Formula  Space group  Theory  ΔHf [eV/atom]
Rb3YV2O8  P-3m1  DFT (r2SCAN)  -2.80
Gd2Mg8Bi7  R-3m  DFT (PBE)  -0.38
tetragonal AgCaF₄  I4/mcm  DFT (r2SCAN)  -2.80
monoclinic Ca₂IrO₆Pb  P2₁/c  DFT (r2SCAN)  -1.89